Simulation summary

1. an O vacancy with added N near the interface of amorphous Al2O3 on amorphous InGaZn4O7, 6.4 Å into the amorphous InGaZn4O7 from interface 1: DFT-HSE06 (remark: one site in one model; a metastable level; the glass itself may hold the carrier; this method missed its lab check) (0/-1) charge transition level above the VBM of amorphous InGaZn4O7 0.92 eV
2. V_O + 2 H near the a-HfO2/a-InGaZn4O7 interface, depth in a-InGaZn4O7 = 0.9 Å, relative to interface 2: DFT-r2SCAN (remark: one site in one model; one charge is only metastable; a nearby site is lower; a lower state of another sort isn't counted; includes a wider rearrangement of the stack; the same calculation in HSE06 missed its lab check) (+2/+1) charge transition level above the VBM of amorphous InGaZn4O7 4.36 eV